Formula  Symmetry  System  Method  Remark  Result
Se-substituted GaAlAs2 (P-4m2, 3.12% of As atoms replaced, dopant density 6.8×10²⁰ cm⁻³)  -  ordered alloy supercell, periodic charge-neutral doping, pristine r2SCAN lattice constants, SOC not included  r2SCAN  not checked against measurements  Fermi energy measured from the bottom of the conduction band for rigid filling of the undoped host bands with as many electrons 0.440 eV; Fermi-level DOS of the undoped crystal in the rigid-band approximation (RBA) at the same electron density n 5e+21 per eV per cm³
4H-carborundum  -  point defect Au_Si, 4H polytype, charge +1, spin 1, on the hexagonal site of Si, about Cs symmetry, nucleus: C with 4 Si at 1.88 to 1.89 Å, 2.92 Å from the atom with the most spin  r2SCAN on HSE06 geometries  the ground state is unsure; in a test radical the isotropic part was over 25% off the all-electron value  ¹³C Fermi contact term a 6.96 MHz; dipolar part of the ¹³C hyperfine interaction, (A∥ − A_iso)/2 1.89 MHz
bare (10-10) surface of GaN  -  ordered monolayer of the phosphonic acid C6H7O3P (R-PO(OH)2 → RPO3H* + H*, R = phenyl, H* on a surface anion), coverage 2.43 molecules nm⁻², 2 per surface cell  r2SCAN+rVV10 on rev-vdW-DF2 geometries  this kind of calculation missed its lab check; such changes were mostly too negative; protons moved, so the layer isn't quite the equation's product  coating-induced vacuum level shift without band bending 0.57 eV
GaSe-type Ga2SeTe homobilayer with Se-terminated inner faces and Te-terminated outer faces in AbbA BccB stacking, Ga pairs in the middle of each layer  -  stacking listed bottom to top, anions in uppercase  LDA  not checked against measurements  interlayer distance between facing atomic planes 2.996 Å; out-of-plane potential difference (top minus bottom, in vacuum) -19.7 mV; interlayer C-mode frequency (rigid-layer approximation) 14.8 cm-1; interlayer breathing mode frequency in the rigid-layer approximation 24.0 cm-1; average electrostatic potential at the top-layer atoms relative to the bottom-layer atoms -23.4 mV
a-In–Ga–Zn–O with cation ratio In:Ga:Zn = 3:1:1  -  O atom (bonded to 3 In; 3.61 Å from the defect) at an O vacancy holding two H (charge +2; as one H on metal and a hydroxyl; the missing O was bonded to 3 In and 1 Zn; nearest metals In at 2.1 Å, In at 2.2 Å, Zn at 2.7 Å, In at 2.7 Å and Zn at 2.9 Å)  r2SCAN  such values missed their lab check; a learned potential made the glass  C_Q(¹⁷O) 5.78 MHz; EFG tensor asymmetry 0.45
first-order saddle point on the gas-phase ligand-exchange pathway from WF6 + Ga(CH3)3 to W(CH3)F5 + Ga(CH3)2F  -  singlet PES  ωB97X-V  -  length of the W-F bond being cleaved 1.93 Å; Mayer bond order (MBO) of the W–F bond being broken 0.78; length of the Ga-C bond being cleaved 2.05 Å; Mayer bond order (MBO) of the Ga–C bond being broken 0.75; forming W–C bond length 2.88 Å; MBO of the forming W–C bond 0.34
gas-phase dissociative electron attachment e⁻ + RhCp(CO)(thf) → RhCp(thf)⁻ (as loosely held pieces) + CO  -  thf: tetrahydrofuran  PBE0-D3(BJ)//ωB97X-D3(BJ)  not checked against measurements; a ground state's spin is unsure  thermochemical threshold Eth(0 K) 2.08 eV
As-doped CdTe (F-43m, 4.5×10²⁰ cm⁻³, 3.12% of Te sites substituted)  -  ordered neutral dopants, r2SCAN+rVV10 lattice parameters of the pristine host, spin-orbit coupling neglected  TASK on r2SCAN geometries  not checked against measurements  EV − EF 0.113 eV; EC − EF 2.028 eV
wurtzite ZnO in which Li replaces 8.33% of the cations and 4.17% of the O sites are left vacant for charge compensation  -  unstressed, one Zn44Li4O46 SQS, uniform polarity inversion across the flat-layer hexagonal state  r2SCAN+rVV10  this method missed its lab check; real films switch at far lower fields  intrinsic switching field from the maximum slope of the energy path, forward 15.1 MV/cm; intrinsic coercive field from max. dE/dP along the path, backward switching 14.3 MV/cm
zirconium boride (ZrB2)  P6/mmm  point defect Si_B  r2SCAN  -  Bader charge on Si 0.71 e; μ(Si) 0 μ_B; Ω_rel 8.7 Å³; minimum Si-B distance 1.97 Å
lead zirconate titanate 50/50 (Pb2ZrTiO6)  R3m  point defect K_Zr  r2SCAN  this charge state isn't settled  d_min(K–O), q = +1 2.38 Å; off-centre displacement of the K atom at charge +1 0.70 Å; d_min(K–O), q = -1 2.48 Å; off-centre displacement of the K atom at charge -1 0.93 Å; d_min(K–O), q = -3 2.31 Å; off-centre displacement of the K atom at charge -3 0.20 Å
wurtzite polymorph of ZnO with S substituting for 8.33 of every 100 anions  -  zero stress, Zn48O44S4 supercell, lowest-energy unconstrained polarization switching path found for 48 formula units  HSE06 on r2SCAN+rVV10 geometries  -  calculated energy gap (at the transition state) 2.49 eV
gaseous Ru(vtms)(CO)3  -  name: tricarbonyl(vinyltrimethylsilane)ruthenium  G0W0@ωB97X-D3(BJ)//ωB97X-D3(BJ)  not checked against measurements  binding energy of occupied level 13, counted from the highest, with levels of like energy grouped 15.1 eV; binding energy of occupied level 14, counted from the highest, with levels of like energy grouped 15.4 eV; binding energy of occupied level 15, counted from the highest, with levels of like energy grouped 15.7 eV; binding energy of occupied level 16, counted from the highest, with levels of like energy grouped 16.0 eV; binding energy of occupied level 17, counted from the highest, with levels of like energy grouped 16.5 eV; binding energy of occupied level 18, counted from the highest, with levels of like energy grouped 18.8 eV
single Nb adatom at an A step (with a square microfacet) of Ru(0001)  -  -  r2SCAN+rVV10  this method missed its lab check on barriers; the slab's magnetism may be an artefact  migration barrier on the upper terrace, by hopping 0.479 eV; diffusion barrier for hopping along the lower step edge 0.885 eV; step-edge crossing barrier for a downward hop, referenced to the adatom at the upper edge 0.903 eV; ES barrier for descent by hopping, E_saddle(step) − E_saddle(terrace) 0.865 eV; step-edge exchange barrier for downward transport, referenced to the adatom at the upper edge 0.271 eV; Ehrlich-Schwoebel (ES) barrier, exchange mechanism, as descent saddle minus terrace saddle 0.233 eV
short-circuited Mo(110)/Hf0.5Zr0.5O2(001)/Mo(110) capacitor with a polar Pca2_1 film  -  8 cation planes thick, ordered alloy, bcc Mo strained to fit the film, abrupt single-domain model, polarization counted from cubic fluorite, with Al in place of the metal of the electrode's first plane at its top interface, at the top electrode  PBEsol on r2SCAN+rVV10 geometries  the same calculation in r2SCAN+rVV10 missed its lab check; an electrode reconstructed; includes any change in the interface's bonding  n-type SBH difference between polarization states (away from minus toward the electrode) 0.60 eV
gas-phase dissociative electron capture by Pd(OH)(CF3COCHCOCF3) yielding CF3COCHCOCF3⁻ and neutral Pd(OH)  -  hfac: hexafluoroacetylacetonato  ωB97M-V//ωB97X-D3(BJ)  not checked against measurements  thermochemical threshold Eth(0 K) -1.16 eV